formula  symmetry  case  theory  remark  maximum zone-center phonon frequency (no LO-TO splitting) [cm⁻¹]
CoNiAl2  P4/mmm  at 1.5 GPa  DFT-PBE  without LO-TO splitting  374